Calculated properties

According to r2SCAN+rVV10, the reaction C6H9* + H2 → BuCCH + H* at a full inhibitor layer of 1-hexyne (bound by BuCCH → C6H9* + ½ H2; 6.3 per nm²) on bare Ru(0001) slab (1.57 nm² cell) (remark: this method missed its lab check on layers' densities and losses; a higher saddle may lie on the way; a lower path may exist) has an energy barrier with respect to the adsorbed state of 1.27 eV and a ΔE_TS (vs. separated reactants) of 1.24 eV. At the HSE06-D3(BJ)//r2SCAN+rVV10 level, the reaction WF5* + H2 → WHF4* + HF on Cu2O(100) with 5.6 bridging OH per nm² (a model of copper's native oxide), carrying the product of O-H* + WF6 → O-WF5* + HF (1.43 nm² cell) (remark: not checked against measurements; the path was followed in a higher electronic state) shows an energy barrier with respect to the adsorbed state of 1.60 eV, a ΔE_TS (vs. separated reactants) of 1.49 eV, an adsorbed-product state energy with respect to the isolated reactants of 1.33 eV and a product desorption energy of 0.13 eV. According to ωB97M-V//r2SCAN+rVV10, the reaction HfCp(NMe2)3 → Hf(C5H5)(NMe2)2* + NMe2* (opening one of the surface's Si-O bonds; HfCp(NMe2)3 = (cyclopentadienyl)tris(dimethylamido)hafnium) on α-cristobalite SiO2(101) with a surface Si-H density of 4.9 nm⁻² (1.63 nm² cell) (remark: r2SCAN+rVV10 missed its lab check on barriers; a lower path may exist) has an energy barrier with respect to the adsorbed state of 2.58 eV and a ΔE_TS (vs. separated reactants) of 1.83 eV. According to optB88-vdW//r2SCAN+rVV10, the reaction C6H5S* + H2 → PhSH + H* at a full inhibitor layer of benzenethiol (bound by PhSH → C6H5S* + ½ H2; 2.8 per nm²) on bare TiN(100) (1.78 nm² cell) (remark: r2SCAN+rVV10 missed its lab check on layers' densities and losses) has an energy barrier with respect to the adsorbed state of 1.01 eV, a ΔE_TS (vs. separated reactants) of 0.85 eV and an adsorbed-product state energy with respect to the isolated reactants of 0.73 eV. According to r2SCAN+rVV10, the reaction C6H9* + H2O → BuCCH + OH* at a full inhibitor layer of 1-hexyne (bound by BuCCH + OH* → C6H9* + H2O; 5.0 per nm²) on amorphous HfO2 surface with an OH density of 6.7 nm⁻² (1.19 nm² cell) (remark: this method missed its lab check on layers' densities and losses; one patch of a glass that a learned potential made; other bonds change too; the reference surface relaxed to a lower form) has an energy barrier with respect to the adsorbed state of 0.70 eV, a ΔE_TS (vs. separated reactants) of -0.22 eV, an adsorbed-product state energy with respect to the isolated reactants of -1.10 eV, a reaction energy from the separated reactants to the separated products of -0.73 eV and a product desorption energy of 0.37 eV. According to rev-vdW-DF2//r2SCAN+rVV10, the reaction Ge-H* + MoCl5 → Ge-MoCl4* + HCl on 2×1 reconstruction of the Si0.5Ge0.5 (100) surface terminated with one hydrogen per dimerized atom (1.22 nm² cell) (remark: r2SCAN+rVV10 missed its lab check on barriers; one random arrangement of the alloy) has an energy barrier with respect to the adsorbed state of 0.54 eV and a ΔE_TS (vs. separated reactants) of -0.26 eV. At the r2SCAN+rVV10 level, the reaction O-H* + Hf(OiPr)4 → O-Hf(OiPr)3* + iPrOH (Hf(OiPr)4 = tetraisopropoxohafnium) on amorphous Al2O3 surface with an OH density of 7.2 nm⁻² (2.22 nm² cell) (remark: this method missed its lab check on barriers; a lower path may exist; includes a surface proton's move; one patch of a glass that a learned potential made; the slab has a lower form) shows an energy barrier with respect to the adsorbed state of 0.44 eV. At the r2SCAN+rVV10 level, the reaction RuCp2 → C10H9Ru* + H* (by C-H scission, on the surface's metal atoms; RuCp2 = bis(cyclopentadienyl)ruthenium) on W(110) with a (2×1) array of threefold-coordinated O adatoms at a coverage of 0.5 ML (1.13 nm² cell) (remark: this method missed its lab check on barriers) shows an energy barrier with respect to the adsorbed state of 0.64 eV and a ΔE_TS (vs. separated reactants) of -0.15 eV. According to r2SCAN+rVV10, the reaction N-H* + Hf(MeCp)2Me(OMe) → N-Hf(MeCp)2(OMe)* + CH4 (Hf(MeCp)2Me(OMe) = methoxo(methyl)bis(methylcyclopentadienyl)hafnium) on Si(100)(2×1) saturated with one NH2/H pair per dimer (all NH2 on one side of the row) (1.18 nm² cell) (remark: this method missed its lab check on barriers; crowded by its periodic images) has an energy barrier with respect to the adsorbed state of 1.11 eV. According to optB88-vdW//r2SCAN+rVV10, the reaction N-H* + Hf(NMe2)4 → N-Hf(NMe2)3* + HNMe2 (Hf(NMe2)4 = tetrakis(dimethylamido)hafnium) on β-Si3N4(0001) with Si-H and NH surface densities of 6.0 and 6.0 nm⁻² (1.50 nm² cell) (remark: r2SCAN+rVV10 missed its lab check on barriers) has an energy barrier with respect to the adsorbed state of 1.04 eV and a ΔE_TS (vs. separated reactants) of 0.07 eV. At the RPBE//r2SCAN+rVV10 level, the reaction C3H9OSi* + H* → C3H10OSi at a full inhibitor layer of (dimethylamino)trimethylsilane (bound by SiMe3(NMe2) + H* → SiC3H9* + C2H7N; 2.5 per nm²) on disordered RuO2 layer on Ru(0001), with 3.8 OH per nm² (a model of ruthenium's native oxide) (1.57 nm² cell) (remark: r2SCAN+rVV10 missed its lab check on layers' densities and losses; its electronic state is in doubt; one patch of a glass that a learned potential made) shows an energy barrier of 0.31 eV, an energy change of reaction, with the products still adsorbed of 0.03 eV, an E_rxn, separated final state of -0.49 eV and a product desorption energy of -0.52 eV. At the HSE06-D3(BJ)//r2SCAN+rVV10 level, the reaction Hf(NEtMe)4 → Hf(NEtMe)3* + NEtMe* (Hf(NEtMe)4 = tetrakis(ethylmethylamido)hafnium) on amorphous InGaZnO4 surface with an OH density of 6.9 nm⁻² (2.33 nm² cell) (remark: r2SCAN+rVV10 missed its lab check on barriers; a higher saddle may lie on the way; a lower path may exist; includes a rearrangement of the surface; one patch of a glass that a learned potential made; the adsorbed molecule has a nearly broken bond; the slab has a lower form) shows an energy barrier with respect to the adsorbed state of 1.07 eV. At the HSE06-D3(BJ)//r2SCAN+rVV10 level, the reaction Ru(EtCp)* + H2 → RuH(EtCp)* + H* (with that H on an atom that held the fragment) on amorphous WO3 with 4.1 OH per nm² (a model of tungsten's native oxide), carrying the product of O-H* + Ru(EtCp)(NC4H4) → O-Ru(EtCp)* + pyrrole (1.46 nm² cell) (remark: not checked against measurements; includes a rearrangement of the surface; one patch of a glass that a learned potential made; the reference surface relaxed to a lower form) shows an energy barrier with respect to the adsorbed state of 1.54 eV. According to optB88-vdW//r2SCAN+rVV10, the reaction C2H5O* → C2H5* + O* at a full inhibitor layer of ethanol (bound by EtOH → C2H5O* + ½ H2; 5.4 per nm²) on bare Co(0001) (1.47 nm² cell) (remark: r2SCAN+rVV10 missed its lab check on layers' densities and losses) has an energy barrier of 1.33 eV. At the HSE06-D3(BJ)//r2SCAN+rVV10 level, the reaction Ru(chd)(CO)2* + H2 → Ru(chd)(CO)(H2)* + CO on hydroxylated monoclinic ZrO2(-111), with 4.5 bridging OH per nm², carrying the product of Ru(chd)(CO)3 → Ru(chd)(CO)2* + CO (1.33 nm² cell) (remark: not checked against measurements) shows an energy barrier with respect to the adsorbed state of 1.38 eV, a ΔE_TS (vs. separated reactants) of 1.24 eV, an adsorbed-product state energy with respect to the isolated reactants of 0.89 eV, a reaction energy from the separated reactants to the separated products of 1.24 eV and a product desorption energy of 0.35 eV. According to r2SCAN+rVV10, the reaction Hf(NMe2)4 → HfC6H18N3* + C2H5N* + H* (in which further bonds part too; Hf(NMe2)4 = tetrakis(dimethylamido)hafnium) on bare Ta(110) slab (1.23 nm² cell) (remark: this method missed its lab check on barriers) has an energy barrier with respect to the adsorbed state of 0.47 eV and a ΔE_TS (vs. separated reactants) of -3.04 eV.